Q: What does r2SCAN give for the Sn_Fe defect in Ba2 Fe1 O6 Ta1 (Fm-3m) (1/4 substitution) (remark: not the ground state)?
A: The M_tot per cell is 14 μ_B and the largest local spin magnetic moment μ_spin is 3.962 μ_B.

Task: estimate the r2SCAN+D3(BJ)+SOC result for the (100) surface of In3Ga2As3Sb2 (Imm2) (8.6 Å film) (remark: doubtful: it includes the strain energy of another functional's geometry).
Answer: specific surface energy 0.60 J/m2

Task: estimate the LDA result for Al2 Sr1 (P6/mmm) (remark: doubtful: it includes the strain energy of another functional's geometry).
Answer: enthalpy of formation -0.24 eV/atom

Q: What does MACE-MPA-0 (machine-learned potential) give for the Ba1 Ge3 Rh1 (100) surface (I4mm) (6.8 Å slab)?
A: The specific surface energy is 0.66 J/m2.

Task: estimate the r2SCAN result for the O_i^{0} defect in Cd2 O8 Si2 Sn1 (C2/m) (26-atom cell, μi = μi(pure element)).
Answer: E_f 1.24 eV

Task: estimate the GAM result for the La_Pu defect in H3 Pu1 (P63/mmc) (1/6 substitution).
Answer: substitutional energy -0.98 eV

Task: estimate the PET-OMat-S (machine-learned potential) result for orthorhombic MgSnN2.
Answer: cell volume per atom 14.3 A^3/atom

Q: What does LDA give for the H_i^{0} defect in Ir3 Sc5 (P63/mcm) (Ir-rich limit, 32-atom supercell) (remark: doubtful: it includes the strain energy of another functional's geometry)?
A: The E_f is -1.09 eV.